Calculated properties

Crystal & Case & Functional & Remark & Harmonic wavenumber (intensity-weighted mean) [cm-1] \\
\hline
hydroxylated α-cristobalite SiO2(101) (single silanols, 4.9 OH/nm²) & band of the rock of CH3 bonded to Si (mixed with the antisymmetric Si-C stretch of CH3 bonded to Si; the 3rd highest in wavenumber of 3 such; 2 modes per cell) at the reacting site before the step O-SiMe3* + AlMe3 → O-AlMe2* + SiMe4 (earlier: SiMe3(NMe2) binds at O-H and loses NMe2 as HNMe2), cell area 1.6 nm² & PBEsol & such values missed their lab check in r2SCAN+rVV10; less sure, as it couples to atoms that were held & 641 \\